HISS predicts that rhombohedral ordered Sn0.1Ge0.3Si0.6 [R3m] has a calculated minimum direct energy gap of 1.112 eV.
hybrid DFT (HSE06) gives Ga2Zn2O5 [P-3m1] a calculated minimum direct energy gap of 3.410 eV.
mBEEF predicts that cubic Rb3PoF [Pm-3m] has a calculated minimum direct energy gap of 2.342 eV.
revM11 predicts that tetragonal ordered Mg0.2Cd0.4Hg0.4Se [I-4m2] (+1.6% biaxial strain parallel to (001), zero out-of-plane strain) (remark: doubtful: the k-mesh, or the interpolation on it, may be too coarse) has a calculated minimum direct energy gap of 6.021 eV.
N12-SX predicts that monoclinic Ca2WSeO8 [P2/c] (+0.75% uniaxial strain parallel to [100]) has a calculated minimum direct energy gap of 5.986 eV.
hybrid DFT (HSE06) gives scheelite-type BaWO4 [I41/a] (-3.6% uniaxial strain along [001], other dimensions held) a calculated minimum direct energy gap of 6.350 eV, an E_strain of 6.706 meV atom⁻¹ and an applied uniaxial stress (σ > 0 for tension) of -3.207 GPa.
r2SCAN+D3(BJ)-ATM gives monoclinic C2H3N [P21/c] (at p = 6 GPa) a calculated minimum direct energy gap of 6.410 eV.
hybrid DFT (HSE06) gives Ruddlesden-Popper Ba2SnO4 [I4/mmm] (sheared by +4.5% between the [110] and [001] axes) a calculated minimum direct energy gap of 4.769 eV, an E_strain of 4.813 meV atom⁻¹ and a τ_shear of 2.102 GPa.
HSEsol gives rhombohedral CoCl3 [R-3] a calculated minimum direct energy gap of 3.331 eV.
evGW0@r2SCAN gives triclinic C17H10FN3O2 [P-1] (at p = 4.5 GPa) a calculated minimum direct energy gap of 3.949 eV.
hybrid DFT (HSE06) predicts that monoclinic Sr3N2 [C2/m] (-3% uniaxial strain parallel to [100]) has a calculated minimum direct energy gap of 1.740 eV.
DFT (r2SCAN) predicts that Cs2KYBr6 [Fm-3m] (+3.6% biaxial strain in the (001) plane) has a calculated minimum direct energy gap of 4.864 eV.